Simulation summary

With r2SCAN on r2SCAN+rVV10 geometries, we obtain for In substituting for Ga at the 180° domain wall on (10-10) in wurtzite GaN (IDB*-type inversion domain wall (zigzag), defect in the 0 charge state, areal defect density 1/99 Å⁻², flat-wall migration) (remark: not checked against measurements) an activation energy for the domain wall to step through the defect (easier direction) of 3.554 eV, a ΔE‡ of the domain-wall step through the defect, harder direction of 3.629 eV, an overall migration barrier of the domain wall past the defect in the easier direction of 3.653 eV, an overall activation energy for the domain wall to cross the defect, harder direction of 3.661 eV and an activation energy for motion of an equal area of pristine domain wall of 3.418 eV.
With LDA on r2SCAN+rVV10 geometries, we obtain for a Ba vacancy at the 180° domain wall on (100) in tetragonal BaTiO3 (a, b lattice-matched to SrTiO3, defect charge -2 e, position (0, 0, 0) in fractions of the non-polar parent unit cell, 1 defect/65 Å² of domain wall, wall constrained to stay flat while moving) (remark: not checked against measurements; uncorrected for its images' field, which can attract the wall; may not be converged with the cell's length) an activation energy for the domain wall to step through the defect (easier direction) of 0.418 eV, a ΔE‡ of the domain-wall step through the defect, harder direction of 0.439 eV, an overall migration barrier of the domain wall past the defect in the easier direction of 0.439 eV and an overall activation energy for the domain wall to cross the defect, harder direction of 0.439 eV.
With LDA on r2SCAN+rVV10 geometries, we obtain for wurtzite AlN with a proton bonded to N at its 180° (21-30) domain wall (IDB* inversion domain boundary, kinks every 2½ unit cells, wall step by motion of these kinks, defect charge +1, 1 defect per 82 Å² of wall) (remark: not checked against measurements; the defect partly reverses its neighbours; uncorrected for its images' field, which can attract the wall) an activation energy for the domain wall to step through the defect (easier direction) of 0.736 eV, a ΔE‡ of the domain-wall step through the defect, harder direction of 0.739 eV, an overall migration barrier of the domain wall past the defect in the easier direction of 1.573 eV and an overall activation energy for the domain wall to cross the defect, harder direction of 1.664 eV.
With r2SCAN+rVV10, we obtain for wurtzite AlN, 180° DW, (10-10) wall plane, V_N at the wall (IDB*-type inversion domain wall (zigzag), defect in the +3 charge state, areal defect density 1/93 Å⁻², flat-wall migration) (remark: not checked against measurements; uncorrected for its images' field, which can attract the wall) an activation energy for the domain wall to step through the defect (easier direction) of 2.114 eV, a ΔE‡ of the domain-wall step through the defect, harder direction of 3.167 eV, an overall migration barrier of the domain wall past the defect in the easier direction of 3.668 eV and an overall activation energy for the domain wall to cross the defect, harder direction of 3.855 eV.
With LDA on r2SCAN+rVV10 geometries, we obtain for B substituting for Al at the 180° domain wall on (10-10) in wurtzite AlN (zigzag IDB* held planar during migration, -2% biaxial strain normal to the polar axis, one defect in charge state 0 per 92 Å² of boundary) (remark: not checked against measurements) an activation energy for the domain wall to step through the defect (easier direction) of 3.376 eV, a ΔE‡ of the domain-wall step through the defect, harder direction of 3.462 eV, an overall migration barrier of the domain wall past the defect in the easier direction of 3.917 eV, an overall activation energy for the domain wall to cross the defect, harder direction of 3.917 eV and an activation energy for motion of an equal area of pristine domain wall of 3.702 eV.
With r2SCAN+rVV10, we obtain for N substituting for O at the 180° domain wall on (100) in ferroelectric orthorhombic (Pca2_1) HfO2 (tetragonal mode preserved across the wall, polar layers in registry, charge state -1, defect at (0.25, 0.25, 0.25) in the nonpolar parent cell, 4-fold coordinated O site, one defect per 51 Å² of wall, wall motion with O remaining inside its cation tetrahedron) (remark: not checked against measurements; the fixed cell favours places midway through a step; depends on the cell's width; uncorrected for its images' field, which can attract the wall) an activation energy for the domain wall to step through the defect (easier direction) of 0.349 eV, a ΔE‡ of the domain-wall step through the defect, harder direction of 0.361 eV, an overall migration barrier of the domain wall past the defect in the easier direction of 0.411 eV and an overall activation energy for the domain wall to cross the defect, harder direction of 0.454 eV.
Calculations on Ta_Nb at the 180° (11-20) DW in R3c-LiNbO3 (Y wall, defect charge 0, fractional position (0, 0, 0) in the non-polar parent's rhombohedral cell, areal density one defect per 82 Å²) with LDA on r2SCAN+rVV10 geometries (remark: not checked against measurements) yield an activation energy for the domain wall to step through the defect (easier direction) of 0.128 eV, a ΔE‡ of the domain-wall step through the defect, harder direction of 0.129 eV, an overall migration barrier of the domain wall past the defect in the easier direction of 0.166 eV, an overall activation energy for the domain wall to cross the defect, harder direction of 0.167 eV and an activation energy for motion of an equal area of pristine domain wall of 0.141 eV.
Calculations on Si in place of Al at the 180° domain wall on (10-10) in wurtzite AlN (the zigzag inversion boundary IDB*, at +4% biaxial strain across the polar axis, charge +1, one defect per 94 Å² of wall, wall moving held flat) with r2SCAN on r2SCAN+rVV10 geometries (remark: not checked against measurements; uncorrected for its images' field, which can attract the wall) yield an activation energy for the domain wall to step through the defect (easier direction) of 2.541 eV, a ΔE‡ of the domain-wall step through the defect, harder direction of 2.689 eV, an overall migration barrier of the domain wall past the defect in the easier direction of 2.624 eV and an overall activation energy for the domain wall to cross the defect, harder direction of 2.689 eV.
With r2SCAN on r2SCAN+rVV10 geometries, we obtain for Ga in place of Al at the 180° domain wall on (10-10) in wurtzite AlN (the zigzag inversion boundary IDB*, charge 0, one defect per 93 Å² of wall, wall moving held flat) (remark: not checked against measurements) an activation energy for the domain wall to step through the defect (easier direction) of 3.175 eV, a ΔE‡ of the domain-wall step through the defect, harder direction of 3.195 eV, an overall migration barrier of the domain wall past the defect in the easier direction of 3.243 eV, an overall activation energy for the domain wall to cross the defect, harder direction of 3.244 eV and an activation energy for motion of an equal area of pristine domain wall of 3.110 eV.
With PBEsol on r2SCAN+rVV10 geometries, we obtain for Y substituting for Zr at the 180° domain wall on (100) in ferroelectric orthorhombic (Pca2_1) ZrO2 (tetragonal mode preserved across the wall, polar layers in registry, charge state -1, defect at (0, 0, 0) in the nonpolar parent cell, one defect per 51 Å² of wall, wall motion with O remaining inside its cation tetrahedron) (remark: not checked against measurements; the fixed cell favours places midway through a step; depends on the cell's width; uncorrected for its images' field, which can attract the wall) an activation energy for the domain wall to step through the defect (easier direction) of 0.037 eV, a ΔE‡ of the domain-wall step through the defect, harder direction of 0.043 eV, an overall migration barrier of the domain wall past the defect in the easier direction of 0.253 eV and an overall activation energy for the domain wall to cross the defect, harder direction of 0.257 eV.
With LDA on r2SCAN+rVV10 geometries, we obtain for a proton bound to O at the 180° domain wall on (100) in polar orthorhombic (Pca21) HfO2 (with the tetragonal pattern kept and the polar layers in register, charge +1, defect at (0.25, 0.75, 0.25) of the non-polar parent's cell, 3-fold O site, one defect per 51 Å² of wall, wall moving with oxygen staying in its cation tetrahedron) (remark: not checked against measurements; the fixed cell favours places midway through a step; depends on the cell's width; a lower path may be missing; uncorrected for its images' field, which can attract the wall) an activation energy for the domain wall to step through the defect (easier direction) of 0.558 eV, a ΔE‡ of the domain-wall step through the defect, harder direction of 0.563 eV, an overall migration barrier of the domain wall past the defect in the easier direction of 0.577 eV and an overall activation energy for the domain wall to cross the defect, harder direction of 0.597 eV.
With r2SCAN+rVV10, we obtain for In_Li at the 180° (11-20) DW in R3c-LiNbO3 (Y wall, defect charge +2, fractional position (0.25, 0.25, 0.25) in the non-polar parent's rhombohedral cell, areal density one defect per 82 Å²) (remark: not checked against measurements; uncorrected for its images' field, which can attract the wall) an activation energy for the domain wall to step through the defect (easier direction) of 0.415 eV, a ΔE‡ of the domain-wall step through the defect, harder direction of 0.426 eV, an overall migration barrier of the domain wall past the defect in the easier direction of 0.540 eV and an overall activation energy for the domain wall to cross the defect, harder direction of 0.544 eV.
Calculations on substitutional Nb on the Ti site at the 180° domain wall lying in the (100) plane of tetragonal PbTiO3 (a, b lattice-matched to SrTiO3, defect charge +1 e, position (0.5, 0.5, 0.5) in fractions of the non-polar parent unit cell, 1 defect/65 Å² of domain wall, wall constrained to stay flat while moving) with LDA on r2SCAN+rVV10 geometries (remark: not checked against measurements; uncorrected for its images' field, which can attract the wall; may not be converged with the cell's length) yield an activation energy for the domain wall to step through the defect (easier direction) of 0.338 eV, a ΔE‡ of the domain-wall step through the defect, harder direction of 0.340 eV, an overall migration barrier of the domain wall past the defect in the easier direction of 0.387 eV and an overall activation energy for the domain wall to cross the defect, harder direction of 0.389 eV.
With r2SCAN on r2SCAN+rVV10 geometries, we obtain for N substituting for O at the 180° domain wall on (010) in ferroelectric orthorhombic (Pca2_1) Hf0.5Zr0.5O2 (with the tetragonal pattern reversed and the polar layers in register, which is locally Pbca, cations ordered in planes that alternate along c, at +1% biaxial strain across the polar axis, charge -1, defect at (0.25, 0.25, 0.25) of the non-polar parent's cell, 4-fold O site, one defect per 53 Å² of wall, wall moving with oxygen crossing the cation plane) (remark: not checked against measurements; uncorrected for its images' field, which can attract the wall) an activation energy for the domain wall to step through the defect (easier direction) of 0.825 eV, a ΔE‡ of the domain-wall step through the defect, harder direction of 0.848 eV, an overall migration barrier of the domain wall past the defect in the easier direction of 0.894 eV and an overall activation energy for the domain wall to cross the defect, harder direction of 0.924 eV.
With r2SCAN on r2SCAN+rVV10 geometries, we obtain for O-bound H⁺ at the 180° DW on (100) in o-ZrO2 (Pca2_1) (tetragonal mode preserved across the wall, polar layers in registry, charge state +1, defect at (0.25, 0.75, 0.25) in the nonpolar parent cell, 3-fold coordinated O site, one defect per 51 Å² of wall, wall motion with O remaining inside its cation tetrahedron) (remark: not checked against measurements; the fixed cell favours places midway through a step; depends on the cell's width; a lower path may be missing; uncorrected for its images' field, which can attract the wall) an activation energy for the domain wall to step through the defect (easier direction) of 0.551 eV, a ΔE‡ of the domain-wall step through the defect, harder direction of 0.660 eV, an overall migration barrier of the domain wall past the defect in the easier direction of 0.714 eV and an overall activation energy for the domain wall to cross the defect, harder direction of 0.721 eV.
Calculations on La in place of Hf at the 180° domain wall on (010) in polar orthorhombic (Pca21) HfO2 (with the tetragonal pattern kept and the polar layers in register, charge -1, defect at (0, 0, 0) of the non-polar parent's cell, one defect per 53 Å² of wall, wall moving with oxygen staying in its cation tetrahedron) with HSE06 on r2SCAN+rVV10 geometries (remark: not checked against measurements; uncorrected for its images' field, which can attract the wall) yield an activation energy for the domain wall to step through the defect (easier direction) of 0.046 eV, a ΔE‡ of the domain-wall step through the defect, harder direction of 0.390 eV, an overall migration barrier of the domain wall past the defect in the easier direction of 0.472 eV and an overall activation energy for the domain wall to cross the defect, harder direction of 0.587 eV.
Calculations on Gd substituting for Hf at the 180° domain wall on (010) in ferroelectric orthorhombic (Pca2_1) HfO2 (with the tetragonal pattern reversed and the polar layers in register, which is locally Pbca, charge -1, defect at (0, 0, 0) of the non-polar parent's cell, one defect per 53 Å² of wall, wall moving with oxygen staying in its cation tetrahedron) with r2SCAN on r2SCAN+rVV10 geometries (remark: not checked against measurements; uncorrected for its images' field, which can attract the wall) yield an activation energy for the domain wall to step through the defect (easier direction) of 1.927 eV, a ΔE‡ of the domain-wall step through the defect, harder direction of 1.975 eV, an overall migration barrier of the domain wall past the defect in the easier direction of 2.249 eV and an overall activation energy for the domain wall to cross the defect, harder direction of 2.297 eV.
With r2SCAN+rVV10, we obtain for O-bound H⁺ at the 180° DW on (100) in o-Hf0.5Zr0.5O2 (Pca2_1) (cations ordered in alternating (001) layers, wall conserving the tetragonal pattern and polar-layer registry, q = +1 defect on a 4-coordinate O site, (0.25, 0.25, 0.25) in the paraelectric parent cell, one per 51 Å² of wall, switching path with O inside its cation tetrahedron throughout) (remark: not checked against measurements; the proton changes its anion as the wall passes; the fixed cell favours places midway through a step; depends on the cell's width; a lower path may be missing; a well on the path isn't counted; uncorrected for its images' field, which can attract the wall; the defect changes its form as the wall passes) an activation energy for the domain wall to step through the defect (easier direction) of 0.281 eV and a ΔE‡ of the domain-wall step through the defect, harder direction of 0.340 eV.
With PBEsol on r2SCAN+rVV10 geometries, we obtain for Zr in place of Hf at the 180° domain wall on (100) in polar orthorhombic (Pca21) Hf0.5Zr0.5O2 (with the tetragonal pattern kept and the polar layers in register, cations ordered in planes that alternate along c, charge 0, defect at (0, 0, 0) of the non-polar parent's cell, one defect per 51 Å² of wall, wall moving with oxygen staying in its cation tetrahedron) (remark: not checked against measurements; the fixed cell favours places midway through a step; depends on the cell's width) an activation energy for the domain wall to step through the defect (easier direction) of 0.245 eV, a ΔE‡ of the domain-wall step through the defect, harder direction of 0.245 eV, an overall migration barrier of the domain wall past the defect in the easier direction of 0.301 eV and an overall activation energy for the domain wall to cross the defect, harder direction of 0.301 eV.
Calculations on V_O point defect at the 180° DW on (010) in o-ZrO2 (Pca2_1) (Pbca-like wall, tetragonal mode reversed, polar layers in registry, charge state +2, defect at (0.25, 0.75, 0.25) in the nonpolar parent cell, 3-fold coordinated O site, one defect per 54 Å² of wall, wall motion with O passing through the cation plane) with LDA on r2SCAN+rVV10 geometries (remark: not checked against measurements; uncorrected for its images' field, which can attract the wall) yield an activation energy for the domain wall to step through the defect (easier direction) of 0.892 eV, a ΔE‡ of the domain-wall step through the defect, harder direction of 1.002 eV, an overall migration barrier of the domain wall past the defect in the easier direction of 1.071 eV and an overall activation energy for the domain wall to cross the defect, harder direction of 1.072 eV.
With r2SCAN on r2SCAN+rVV10 geometries, we obtain for Mo_Nb at the 180° (11-20) DW in R3c-LiNbO3 (Y wall, defect charge +1, fractional position (0.5, 0.5, 0.5) in the non-polar parent's rhombohedral cell, areal density one defect per 82 Å²) (remark: not checked against measurements; uncorrected for its images' field, which can attract the wall) an activation energy for the domain wall to step through the defect (easier direction) of 0.204 eV, a ΔE‡ of the domain-wall step through the defect, harder direction of 0.204 eV, an overall migration barrier of the domain wall past the defect in the easier direction of 0.318 eV and an overall activation energy for the domain wall to cross the defect, harder direction of 0.319 eV.
With LDA on r2SCAN+rVV10 geometries, we obtain for Sc substituting for Hf at the 180° domain wall on (010) in ferroelectric orthorhombic (Pca2_1) Hf0.5Zr0.5O2 (wall: locally Pbca with tetragonal pattern reversed and polar layers in register, cation order: alternating planes along c, charge: -1, defect position: (0, 0, 0) in nonpolar parent cell, wall area per defect: 53 Å², wall motion: O crosses cation plane) (remark: not checked against measurements; uncorrected for its images' field, which can attract the wall) an activation energy for the domain wall to step through the defect (easier direction) of 0.816 eV, a ΔE‡ of the domain-wall step through the defect, harder direction of 0.825 eV, an overall migration barrier of the domain wall past the defect in the easier direction of 0.816 eV and an overall activation energy for the domain wall to cross the defect, harder direction of 0.825 eV.
Calculations on a vacancy of O at the 180° domain wall on (010) in polar orthorhombic (Pca21) HfO2 (with the tetragonal pattern reversed and the polar layers in register, which is locally Pbca, at +1% biaxial strain across the polar axis, charge 0, defect at (0.25, 0.25, 0.25) of the non-polar parent's cell, 4-fold O site, one defect per 53 Å² of wall, wall moving with oxygen crossing the cation plane) with HSE06 on r2SCAN+rVV10 geometries (remark: not checked against measurements) yield an activation energy for the domain wall to step through the defect (easier direction) of 1.008 eV, a ΔE‡ of the domain-wall step through the defect, harder direction of 1.011 eV, an overall migration barrier of the domain wall past the defect in the easier direction of 1.008 eV, an overall activation energy for the domain wall to cross the defect, harder direction of 1.012 eV and an activation energy for motion of an equal area of pristine domain wall of 0.973 eV.
With r2SCAN on r2SCAN+rVV10 geometries, we obtain for F in place of O at the 180° domain wall on (010) in polar orthorhombic (Pca21) HfO2 (with the tetragonal pattern kept and the polar layers in register, charge +1, defect at (0.25, 0.75, 0.25) of the non-polar parent's cell, 3-fold O site, one defect per 53 Å² of wall, wall moving with oxygen staying in its cation tetrahedron) (remark: not checked against measurements; uncorrected for its images' field, which can attract the wall) an activation energy for the domain wall to step through the defect (easier direction) of 0.314 eV, a ΔE‡ of the domain-wall step through the defect, harder direction of 0.315 eV, an overall migration barrier of the domain wall past the defect in the easier direction of 0.319 eV and an overall activation energy for the domain wall to cross the defect, harder direction of 0.322 eV.
Calculations on wurtzite GaN, 180° DW, (10-10) wall plane, V_N at the wall (IDB*-type inversion domain wall (zigzag), defect in the +3 charge state, areal defect density 1/99 Å⁻², flat-wall migration) with r2SCAN+rVV10 (remark: not checked against measurements; uncorrected for its images' field, which can attract the wall) yield an activation energy for the domain wall to step through the defect (easier direction) of 2.310 eV, a ΔE‡ of the domain-wall step through the defect, harder direction of 3.074 eV, an overall migration barrier of the domain wall past the defect in the easier direction of 3.933 eV and an overall activation energy for the domain wall to cross the defect, harder direction of 3.949 eV.
Calculations on Zr substituting for Hf at the 180° domain wall on (010) in ferroelectric orthorhombic (Pca2_1) HfO2 (with the tetragonal pattern reversed and the polar layers in register, which is locally Pbca, at -2% biaxial strain across the polar axis, charge 0, defect at (0, 0, 0) of the non-polar parent's cell, one defect per 52 Å² of wall, wall moving with oxygen crossing the cation plane) with r2SCAN+rVV10 (remark: not checked against measurements) yield an activation energy for the domain wall to step through the defect (easier direction) of 0.738 eV, a ΔE‡ of the domain-wall step through the defect, harder direction of 0.748 eV, an overall migration barrier of the domain wall past the defect in the easier direction of 0.749 eV, an overall activation energy for the domain wall to cross the defect, harder direction of 0.750 eV and an activation energy for motion of an equal area of pristine domain wall of 0.739 eV.
With r2SCAN+rVV10, we obtain for gadolinium replacing hafnium paired with a vacancy of oxygen at the 180-degree domain wall on (010) in polar orthorhombic (Pca21) Hf0.5Zr0.5O2 (tetragonal distortion in antiphase across a Pbca-like boundary, polar layers not offset, cation planes alternating along the c axis, net charge +1, pair at nonpolar parent coordinates (0, 0, 0) and (0.25, -0.25, -0.25), O site of coordination number 3, 53 Å² of boundary per pair, boundary motion with O traversing the cation plane) (remark: not checked against measurements; the defect partly reverses its neighbours; the defect changes its form as the wall passes; a layer can be half reversed, so the wall's places are only nominal; the defect's form is only metastable; a well on the path isn't counted; uncorrected for its images' field, which can attract the wall) an activation energy for the domain wall to step through the defect (easier direction) of 1.012 eV, a ΔE‡ of the domain-wall step through the defect, harder direction of 1.223 eV, an overall migration barrier of the domain wall past the defect in the easier direction of 1.284 eV and an overall activation energy for the domain wall to cross the defect, harder direction of 1.541 eV.
Calculations on Y substituting for Hf at the 180° domain wall on (100) in ferroelectric orthorhombic (Pca2_1) HfO2 (tetragonal mode preserved across the wall, polar layers in registry, charge state -1, defect at (0.5, 0, 0.5) in the nonpolar parent cell, one defect per 51 Å² of wall, wall motion with O remaining inside its cation tetrahedron) with PBEsol on r2SCAN+rVV10 geometries (remark: not checked against measurements; the fixed cell favours places midway through a step; depends on the cell's width; uncorrected for its images' field, which can attract the wall) yield an activation energy for the domain wall to step through the defect (easier direction) of 0.249 eV, a ΔE‡ of the domain-wall step through the defect, harder direction of 0.251 eV, an overall migration barrier of the domain wall past the defect in the easier direction of 0.357 eV and an overall activation energy for the domain wall to cross the defect, harder direction of 0.359 eV.
Calculations on Hf substituting for Al at the 180° domain wall on (21-30) in wurtzite AlN (defect of charge +1, one per 81 Å² of domain wall, -2% biaxial strain at right angles to the polar axis, IDB* advancing by moving its pre-existing kinks (one every 2½ cells)) with r2SCAN on r2SCAN+rVV10 geometries (remark: not checked against measurements; uncorrected for its images' field, which can attract the wall) yield an activation energy for the domain wall to step through the defect (easier direction) of 0.972 eV, a ΔE‡ of the domain-wall step through the defect, harder direction of 0.984 eV, an overall migration barrier of the domain wall past the defect in the easier direction of 1.371 eV and an overall activation energy for the domain wall to cross the defect, harder direction of 1.380 eV.
Calculations on a proton bound to O at the 180° domain wall on (11-20) in R3c LiTaO3 (Y wall, defect charge +1, fractional position (0.25, 0.625, 0.875) in the non-polar parent's rhombohedral cell, areal density one defect per 81 Å²) with r2SCAN on r2SCAN+rVV10 geometries (remark: not checked against measurements; uncorrected for its images' field, which can attract the wall) yield an activation energy for the domain wall to step through the defect (easier direction) of 0.047 eV, a ΔE‡ of the domain-wall step through the defect, harder direction of 0.057 eV, an overall migration barrier of the domain wall past the defect in the easier direction of 0.622 eV and an overall activation energy for the domain wall to cross the defect, harder direction of 0.640 eV.
Calculations on W in place of Hf at the 180° domain wall on (010) in polar orthorhombic (Pca21) HfO2 (with the tetragonal pattern reversed and the polar layers in register, which is locally Pbca, charge +2, defect at (0, 0, 0) of the non-polar parent's cell, one defect per 106 Å² of wall, wall moving with oxygen crossing the cation plane) with LDA on r2SCAN+rVV10 geometries (remark: not checked against measurements; uncorrected for its images' field, which can attract the wall) yield an activation energy for the domain wall to step through the defect (easier direction) of 1.640 eV, a ΔE‡ of the domain-wall step through the defect, harder direction of 1.653 eV, an overall migration barrier of the domain wall past the defect in the easier direction of 1.730 eV and an overall activation energy for the domain wall to cross the defect, harder direction of 1.731 eV.
With HSE06 on r2SCAN+rVV10 geometries, we obtain for Ta substituting for Al at the 180° domain wall on (10-10) in wurtzite AlN (IDB*-type inversion domain wall (zigzag), defect in the +2 charge state, areal defect density 1/93 Å⁻², flat-wall migration) (remark: not checked against measurements; uncorrected for its images' field, which can attract the wall) an activation energy for the domain wall to step through the defect (easier direction) of 2.566 eV, a ΔE‡ of the domain-wall step through the defect, harder direction of 2.747 eV, an overall migration barrier of the domain wall past the defect in the easier direction of 3.198 eV and an overall activation energy for the domain wall to cross the defect, harder direction of 3.288 eV.